First-principles data

| formula | space group | system | theory | remark | result | observed |
|---|---|---|---|---|---|---|
| SnCuSi2O6 | R-3, rhombohedral | - | r²SCAN+rVV10 | - | volumetric mass density 5.322 g/cm3; mean nearest-neighbour (NN) spacing 1.830 Å; a-axis lattice constant 4.758 Å; lattice parameter c 31.94 Å; average nearest-neighbor distance at the 3-coordinate Cu site 1.954 Å | - |
| Mn2Pt3Al | P4mm | - | PBEsol | - | volumetric mass density 13.79 g/cm3; mean nearest-neighbour (NN) spacing 2.580 Å; a-axis lattice constant 3.265 Å; lattice parameter c 8.155 Å; average nearest-neighbor distance at the 10-coordinate Pt site 2.698 Å | - |
| ordered FePt2Se0.5S1.5 | Cm, monoclinic | - | r2SCAN | - | volumetric mass density 11.67 g/cm3; mean nearest-neighbour (NN) spacing 2.230 Å; a-axis lattice constant 11.65 Å; length of lattice vector b 5.177 Å; lattice parameter c 5.784 Å; angle β between the conventional lattice vectors a and c 119.4 ° | - |
| Ba3V2O7 | I4/mmm | - | r2SCAN | - | volumetric mass density 6.280 g/cm3; mean nearest-neighbour (NN) spacing 2.152 Å; a-axis lattice constant 3.963 Å; lattice parameter c 21.07 Å; mean distance between the Ba site and its first-shell neighbors 2.781 Å | - |
| Sc2Mn4SiGeC2 | Amm2 | - | r2SCAN | - | volumetric mass density 5.519 g/cm3; mean nearest-neighbour (NN) spacing 2.054 Å; a-axis lattice constant 6.979 Å; length of lattice vector b 3.539 Å; lattice parameter c 10.58 Å; mean distance between the Mn site and its first-shell neighbors 1.799 Å | - |
| TiRhAuSn | F-43m | - | r2SCAN | - | volumetric mass density 11.42 g/cm3; mean nearest-neighbour (NN) spacing 2.803 Å; a-axis lattice constant 6.474 Å; average nearest-neighbor distance at the 8-coordinate Au site 2.803 Å | - |
| CuMnYP2 | I-4m2, tetragonal | - | PBEsol | not the ground state | volumetric mass density 6.237 g/cm3; mean nearest-neighbour (NN) spacing 2.419 Å; a-axis lattice constant 3.804 Å; lattice parameter c 9.909 Å; average nearest-neighbor distance at the 4-coordinate Cu site 2.286 Å | - |
| SrRuO3 | P63/mmc | - | r2SCAN | - | volumetric mass density 6.337 g/cm3; mean nearest-neighbour (NN) spacing 2.121 Å; a-axis lattice constant 5.586 Å; lattice parameter c 13.77 Å; average nearest-neighbor distance at the 12-coordinate Sr site 2.804 Å | SrRuO3 (orthorhombic perovskite, Pnma): density = 6518 kg/m³ |
| HfSe2 | R-3m | - | HSE06+D3 | - | volumetric mass density 7.111 g/cm3; mean nearest-neighbour (NN) spacing 2.660 Å; a-axis lattice constant 3.741 Å; lattice parameter c 19.45 Å; average nearest-neighbor distance at the 6-coordinate Hf site 2.660 Å | HfSe2 (P-3m1): density = 7.46 g/cm³ |
| SnAl2GaRhSc3Ge | Ima2, orthorhombic | - | r2SCAN | - | volumetric mass density 5.570 g/cm3; mean nearest-neighbour (NN) spacing 2.660 Å; a-axis lattice constant 8.242 Å; length of lattice vector b 11.75 Å; lattice parameter c 6.807 Å | - |
| Ga3ScLa4O12 | P-1, triclinic | - | HSE06 | - | volumetric mass density 6.834 g/cm3; mean nearest-neighbour (NN) spacing 2.067 Å; a-axis lattice constant 5.545 Å; length of lattice vector b 5.583 Å; lattice parameter c 7.863 Å; average nearest-neighbor distance at the 6-coordinate Sc site 2.070 Å | - |
| CTe2 | Pa-3, cubic | - | r²SCAN+rVV10 | - | volumetric mass density 7.225 g/cm3; mean nearest-neighbour (NN) spacing 2.571 Å; a-axis lattice constant 6.263 Å; d_min(Te–any atom) 2.571 Å | - |
| β-Zr | - | - | r2SCAN | - | volumetric mass density 6.610 g/cm3; mean nearest-neighbour (NN) spacing 3.099 Å; a-axis lattice constant 3.579 Å; average nearest-neighbor distance at the 8-coordinate Zr site 3.099 Å | density = 6.4 g/cm³ (β (bcc)), a = 3.61 Å (β, bcc, high-temperature phase) |
| WMgCd2O6 | P2_1/c, monoclinic | - | r2SCAN | - | volumetric mass density 7.669 g/cm3; mean nearest-neighbour (NN) spacing 2.011 Å; a-axis lattice constant 5.372 Å; length of lattice vector b 5.507 Å; lattice parameter c 9.418 Å; angle β between the conventional lattice vectors a and c 124.7 ° | - |
| rocksalt YN | - | +0.75% [001] uniaxial strain | HSE06 | - | volumetric mass density 5.851 g/cm3; mean nearest-neighbour (NN) spacing 2.437 Å; d_min(N–first shell) 2.437 Å; maximum first-shell N–neighbour separation r_max 2.459 Å; avg. transverse strain εT -0.157 % | unstrained YN (Fm-3m): density = 5.887 g/cm³ (X-ray) |
| PdSiS | Pca2_1, orthorhombic | - | HSE06 | - | volumetric mass density 5.718 g/cm3; mean nearest-neighbour (NN) spacing 2.243 Å; a-axis lattice constant 5.765 Å; length of lattice vector b 5.889 Å; lattice parameter c 5.699 Å; average nearest-neighbor distance at the 6-coordinate Pd site 2.433 Å | - |